Within HSE06-D3(BJ)//r2SCAN+rVV10 with a ωB97M-V cluster correction, the etch step (*O)SiF3 + Cl(g) → *O• + SiClF3(g) (Cl• breaking the last Si-O back bond, from the Si side; once the site has reacted with 2 HF) on α-cristobalite SiO2(101) with 4.9 × 10¹⁴ F atoms per cm² (1.63 nm² cell) (remark: r2SCAN+rVV10 missed its lab check on barriers; semilocal DFT tends to lower or remove radicals' barriers) is found to have an energy barrier from the adsorbed state of 1.77 eV, an ETS − E_products(ads) of 0.54 eV and an overall barrier height with desorption, max(Ej − Ei) for state j after state i of 1.77 eV. The etch step (*Si)SiI3 + I(g) → *Si• + SiI4(g) (I• breaking the last Si-Si back bond; once the site has reacted with 2 HI) on Si(111) with one H bonded to every outermost Si atom (1.15 nm² cell) was studied in rev-vdW-DF2//r2SCAN+rVV10 (remark: r2SCAN+rVV10 missed its lab check on barriers; its electronic state is in doubt; other bonds change too; semilocal DFT tends to lower or remove radicals' barriers; the path was followed in a higher electronic state), where its energy barrier from the adsorbed state equals 1.01 eV and its ETS − E_products(ads) equals 2.22 eV.